First-principles data

We ran GGA-PBEsol on Ta lattice sites left vacant at random in hexagonal TaSi2 (P6222) (17% of Ta sites, equivalent to 5.8 per 100 total lattice sites) and found that its d_min(Ta–Ta) is 3.12 Å, its d_min(Ta–Si) is 2.51 Å and its d_min(Si–Si) is 2.42 Å.